a-Nb2O5, one He atom, single-cell bottleneck in a ring containing 6 niobium and 6 oxygen atoms, center-to-nearest-atom distance 1.95 Å in the pristine glass, closest approach 2.25 Å between He and O / r2SCAN+rVV10 (remark: not checked against measurements; a learned potential made the glass) / activation energy for permeation, from the gas phase to the top of the easiest path through the glass: 0.53 eV / overall diffusion barrier along the optimal minimum-energy path (MEP) through the glass, referenced to the lowest-energy site: 0.57 eV / zero-point contribution to the permeation barrier: 0.06 eV
the gas-phase dissociative ionization e⁻ + 1-C4F8 → CF2CFCF2⁺ + CF3 + 2 e⁻, parent molecule: octafluoro-1-butene / PBE0-D3(BJ)//ωB97X-D3(BJ) / thermodynamic threshold energy at 0 K: 11.20 eV
methylated amorphous SiO2 with 2.8 Si-CH3/nm² and 1.4 OH/nm² (model of SiOCH), reaction O-H* + HfCp2Me2 → O-Hf(C5H5)Me2* + CpH (HfCp2Me2 = bis(cyclopentadienyl)dimethylhafnium), 1.45 nm² of surface per supercell / ωB97M-V//r2SCAN+rVV10 (remark: not checked against measurements; one patch of a glass that a learned potential made; the slab may have a lower form) / ΔE_rxn (separated reactants → adsorbed products): -0.90 eV / ΔE, separated reactants → separated products: -0.37 eV / product desorption energy: 0.53 eV
TiN (100), bare, MoCl5 adsorbed on a full inhibitor layer of CF3COOH (bound by CF3COOH → C2O2F3* + ½ H2; 5.6 per nm²), 1.78 nm² surface unit cell, gas-phase pressure of 10 Pa / transition-state theory on r2SCAN+rVV10 (remark: not checked against measurements; with estimated vibrations) / log10(θ) at adsorption-desorption equilibrium for the intact molecule, 400 °C, reactions ignored: -11.1
Si dangling bond (two O neighbors and one Si neighbor) near the interface between SiO2 and Si0.75Ge0.25(110) pseudomorphically strained to Si, 1.4 Å into the amorphous SiO2 from interface 1, total charge -1, reaction: Si-H + H in a bond of the channel → bare Si + H2 / HISS (remark: one path at one site in one model; the bonds that change differ from those named; the same calculation in HSE06 missed its lab check) / Ea,fwd: 2.42 eV
clean RuAl(110) slab, Si atom (bonded to 3 H and N) of intact adsorbed SiH3(NMe2), surface coverage 1.00 nm⁻² / r2SCAN+rVV10 (remark: at best metastable, as a reacted form is lower) / minimum Si–H bond length: 1.48 Å / longest Si–H bond length: 1.49 Å / d(Si–N): 1.79 Å / height above the topmost non-hydrogen atom of the adsorbate-free surface: 3.2 Å
monoclinic Ga2O3, O-site As (As_O), 3-coordinated O site shared by two Ga tetrahedra, net charge +1, phonon–carrier scattering omitted, N_defect = 1×10^20 cm^-3 / HSE06 (partly with r2SCAN force constants) + T-matrix and Boltzmann transport (remark: the same calculation in r2SCAN missed its lab check on dopants that give free carriers; the longest shear waves are probably too slow) / mean phonon-defect scattering rate τ⁻¹ at 1 THz from the mass perturbation VM alone: 0.057 ns⁻¹
V_O near the Al2O3/GaN(0001) interface, 2.7 Å into the amorphous Al2O3 from interface 1, the Ga face, (0001), of GaN against Al2O3, total charge +1, reaction: H in the O vacancy → the vacancy + H on a nearby anion / r2SCAN + transition-state theory with a kT/h prefactor (remark: one path at one site in one model; not checked against measurements) / log10 of the ZPE-corrected forward rate constant in s⁻¹ at 125 °C: -13.1 / log10 of the ZPE-corrected forward rate constant in s⁻¹ at 400 °C: -2.3 / log10(k_reverse [s⁻¹]) at 125 °C, incl. ZPE: 9.0 / log10(k_reverse [s⁻¹]) at 400 °C, incl. ZPE: 10.8
amorphous In-Ga-Zn oxide (In:Ga:Zn = 2:1:2), O atom (bonded to 2 In and 2 Ga; 3.24 Å from the defect) at an O vacancy (charge +2; the missing O was bonded to 2 In, 1 Ga and 1 Zn; nearest metals Zn at 1.9 Å, Ga at 2.0 Å, In at 2.4 Å, In at 2.6 Å and Ga at 3.3 Å) / r2SCAN (remark: not checked against measurements; a learned potential made the glass; without the cell's charged background, about 0.2 eV higher per unit of positive charge; with the core hole its sign may differ) / initial-state contribution to the O 1s binding energy shift from the average over O atoms in the defect-free film: 0.12 eV / O 1s BE shift (initial state only, same atom, defective minus pristine): 0.61 eV
TiCp adsorbed on Si/Ti-terminated C54-TiSi2(131) (axes a < b < c) / rev-vdW-DF2 (remark: this method missed its lab check) / formation energy relative to Ti(s), CH4(g) and H2(g): 3.44 eV
amorphous In-Ga-Zn oxide (In:Ga:Zn = 3:1:1), Zn atom (bonded to 4 O; 3.79 Å from the defect) at an O vacancy (charge 0; the missing O was bonded to 3 In and 1 Ga; nearest metals Ga at 1.6 Å, In at 1.8 Å, In at 2.4 Å, In at 2.7 Å and In at 3.4 Å) / r2SCAN (remark: such values missed their lab check; a learned potential made the glass) / C_Q(⁶⁷Zn): -30.9 MHz / asymmetry parameter of the nuclear quadrupole interaction: 0.47
O vacancy near the interface of orthorhombic Hf0.5Zr0.5O2(100) on amorphous SiO2, 4.6 Å deep in the a-SiO2 layer measured from interface 2, bonded to 2 Si / HSE06 (remark: one site in one model; a metastable level; this method missed its lab check) / position of the +1/0 level above the valence-band top of orthorhombic Hf0.5Zr0.5O2: 0.71 eV / transition level below conduction band of orthorhombic Hf0.5Zr0.5O2 (+1/0): 4.86 eV / E(+1/0) − EV, with EV of amorphous SiO2: 1.27 eV / (+1/0) charge transition level below the CBM of amorphous SiO2: 6.20 eV
a free-standing (101) film of 3 cation layers cut from non-polar orthorhombic (Pbcn) Hf0.5Zr0.5O2, indexed on a 4.9 × 5.7 × 5.2 Å cell, Hf and Zr in alternate planes, bare / r2SCAN+rVV10 (remark: not checked against measurements; the film left that phase as it relaxed, and what it became depends on the search) / average Bader charge on the cations of cation plane 1, counting from the surface of higher vacuum energy: 2.62 e / average Bader charge on the cations of cation plane 2, counting from the surface of higher vacuum energy: 2.63 e / average Bader charge on the cations of cation plane 3, counting from the surface of higher vacuum energy: 2.58 e
O⁺ fragment ion production via e⁻ + W(O)H2 → WH2 + O⁺ + 2e⁻ in the gas phase / B2GP-PLYP-D3(BJ)//ωB97X-D3(BJ) (remark: not checked against measurements) / thermodynamic threshold energy at 0 K: 21.48 eV
hydroxyl-covered anatase TiO2(001) with a terminal OH density of 4.7 × 10¹⁴ cm⁻², O atom (in C6H15O3Ti; bonded to C and Ti, and to Ti of the surface) of the adsorbed product of the step O-Ti(OiPr)3* + H2O → O-Ti(OH)(OiPr)2* + iPrOH (earlier: Ti(OiPr)4 binds at O-H and loses OiPr as iPrOH), surface coverage 0.78 nm⁻² / r2SCAN+rVV10 (remark: the real surface's full reconstruction is left out; the product may have lower forms) / d(O–C): 1.46 Å / d(O–Ti): 2.03 Å / r(O_ads–Ti_surf): 1.97 Å / height above the topmost non-hydrogen atom of the adsorbate-free surface: 0.4 Å
amorphous Zr2Al2O7, reaction Al-O + H2O → Al-OH + H-O of one molecule with one Al-O bond, at one 1.75 Å bond picked for a low transition state, with the attacked Al bonded to 4 O, and the leaving O to 2 Al and 1 Zr at angles of 108° and 112° to the bond / PBE0-D3(BJ) on r2SCAN+rVV10 geometries (remark: a learned potential made the glass; the molecule falls apart with no barrier; the attacked bond doesn't fully break) / calculated zone-centre energy gap of the cell at the product geometry: 6.02 eV
Si(001)-(2×1):H, reaction PH3(g) + H* → PH2* + H2(g) (exchange with a surface group; the two bonds swap partners) at a surface Ge atom next to Ge, slab model with a 2.36 nm² lateral cell / transition-state theory on r2SCAN+rVV10 (remark: not checked against measurements) / log₁₀ of the rate of crossing the barrier from the gas, per free site, in s⁻¹, at p = 1 Torr and T = 400 °C: -11.3 / log₁₀ of the rate of crossing the barrier from the gas, per free site, in s⁻¹, at p = 1 Torr and T = 600 °C: -7.9 / log₁₀ of the rate of crossing the barrier from the gas, per free site, in s⁻¹, at p = 1 Torr and T = 800 °C: -5.8 / log₁₀ of the rate of crossing the barrier from the gas, per free site, in s⁻¹, at p = 1 Torr and T = 1000 °C: -4.2
CH3OH* + F* → CH3O* + HF* on Ir(111) (11.6 F/nm² precoverage), slab area 1.03 × 10⁻¹⁴ cm² per cell / optB88-vdW//rev-vdW-DF2 (remark: the same calculation in rev-vdW-DF2 missed its lab check on clean surfaces' barriers; only an estimate, as no saddle converged) / ETS − EIS, with the reactants adsorbed separately as the initial state: 0.52 eV / transition-state energy relative to that on the clean surface, both referenced to the gas phase: -0.87 eV
3-atom Cu cluster on β-Si3N4(0001) with 6.0 Si-H and 6.0 NH per nm², unreacted adsorbed state / PBEsol (remark: the same calculation in r2SCAN+rVV10 missed its lab check; rests on an intact structure that is metastable against reacting with the surface; the flat form may be barely stable, or a saddle) / energy of the heaped or upright form less the flat-lying form: -0.23 eV
amorphous InGaZnO4, O atom (bonded to 1 In, 1 Ga and 1 Zn at 1.83 to 2.07 Å), defect-free, melt-quenched sample 4 / r2SCAN with semicore states (remark: such values missed their lab check; a learned potential made the glass) / nuclear quadrupole coupling constant C_Q of ¹⁷O: 4.71 MHz
the gas-phase dissociative ionization e⁻ + HfFCl → HfF + Cl⁺ + 2 e⁻ / PBE0-D3(BJ)//ωB97X-D3(BJ) (remark: not checked against measurements) / thermodynamic threshold energy at 0 K: 18.02 eV
the reaction chd* → cyclo[CH2CHCHCHCHCH]* + H* on Ni(111), chd: 1,3-cyclohexadiene / harmonic transition-state theory on r2SCAN+rVV10//rev-vdW-DF2 (remark: the same calculation in rev-vdW-DF2 missed its lab check on barriers) / log10(k1/s⁻¹), forward step, T = 200 °C: 12.8 / log10(k1/s⁻¹), forward step, T = 300 °C: 12.9 / log10(k1/s⁻¹), forward step, T = 400 °C: 12.9 / log10 of the reverse reaction rate per site in s⁻¹ at unit coverages and 300 °C: 6.4 / log10 of the fraction of gas-phase collisions with the surface that lead to reaction at 300 °C: 0.0
corundum (Al2O3), defect pair of Al-site C and a vacancy on the Al sublattice (C_Al–V_Al), in the q = -2 charge state / r2SCAN (remark: such values missed their lab check, which had only other elements) / Al 2p binding energy shift relative to defect-free bulk in the initial-state approximation (single atom 1.6 Å from the defect centre): -0.48 eV
wurtzite GaN with Dy on 8.33% of the cation sites, stress-free, one quasi-random Ga44Dy4N48 cell / PBEsol (remark: the same calculation in r2SCAN+rVV10 missed its lab check) / high-frequency dielectric constant perpendicular to the c axis: 6.10 / extraordinary component of the high-frequency dielectric tensor, E ∥ c: 6.27